First-principles data

Task: estimate the PBEsol result for Pt4NiAl2Co3 (Amm2).
Answer: density of states within about 0.2 eV of the Fermi level 0.873 states/eV per atom, spin polarisation near the Fermi level -50.91 % and largest spin moment on one atom 1.741 μB